Simulation summary

Rb₂BrCl₅ (120) surface (space group Pmn2₁) by r2SCAN+rVV10 -> specific surface energy 0.22 J m-2
Ge₄MoO₁₁ (100) surface (space group P1̄) by PBEsol -> valence band maximum below the vacuum level 7.69 eV
LaBiTe (space group P4/nmm) by r2SCAN -> volumetric mass density 7.95 g/cm³, decomposition energy ΔEd (compound minus competing phases) -78 meV/atom, atomisation energy per atom 4.24 eV per atom, electronic DOS g(EF) 0.10 per eV per atom
SnSe (space group Pnma) by HSE06+D3 -> computed band gap 0.82 eV; vs observed: band gap 0.9 eV (Pnma, indirect)
Ca₂TaNbO₄F₂ (space group Pbcm) by HSE06 -> computed smallest direct gap 2.57 eV
aluminum telluride AlTe (space group P3̄m1), carriers: electrons by PBEsol, with HSE06's band energies -> best-axis electron mobility from a full-matrix-element calculation 110 cm² V⁻¹ s⁻¹, in-plane (basal) mobility of electrons in a uniaxial crystal 60 cm² V⁻¹ s⁻¹, μe ∥ c in a uniaxial crystal 110 cm² V⁻¹ s⁻¹, electron mobility weighted by the density-of-states effective mass to the power 3/2 100 cm² V⁻¹ s⁻¹, electron momentum scattering time 18 fs, abs(S) at ne = 10¹⁸ cm⁻³ (same model) 460 μV K⁻¹
Cd3Ga2Si2As4S4 (space group P-4) by r2SCAN -> shear modulus 27 GPa, Young's modulus of elasticity 68 GPa
Li₂CoMnV₂(BO₃)₄ (space group P2) by HSE06 -> computed smallest direct gap 3.08 eV
SiC (space group R3̄m), temperature: 900, bands: hse06, carriers: holes, doping: 19 by strained cells' stresses (r2SCAN) -> longitudinal elastic modulus (AMSET input) 128 GPa
ZnAl₂GeSb₄ (space group P222₁) by r2SCAN+rVV10 -> bulk modulus B0 56 GPa
Rh-Pt-Al compound RhPtAl₂ (space group Fm3̄m), (221) slab by PBEsol -> WF 4.62 eV
lanthanum aluminum telluride La₃AlTe₆ (space group Cmc2₁), temperature: 900, bands: hse06, carriers: holes, doping: 19 by strained cells' levels (r2SCAN, without spin-orbit coupling) -> valence-band deformation potential 2.0 eV